At the vdW-DF-cx level, WSSe in Cm (under uniaxial strain of +3% in the [010] direction) shows a mean electron mass of 0.51 electron masses. According to PBE0@PBE, Mg3ReH7 in P6_3/mmc has a theoretical smallest direct gap of 4.453 eV.